SiO2 on the polar faces of 4H-SiC (model 4), C atom (bonded to 3 Si at 1.78 to 1.79 Å; 2.1 Å from the defect's centre; 6.0 Å into the 4H-SiC from the interface at the C face (000-1) of 4H-SiC) at a Si vacancy (charge -3; spin moment 1 μB; 3.9 Å into the 4H-SiC from the interface at the C face (000-1) of 4H-SiC) in a stack by DFT-HSE06 (remark: one small model of the interface) => ground-state IAO charge of C -1.19 e